DFT results

TlNO2 in P3121 by vdW-DF => volume 19 Å³ per atom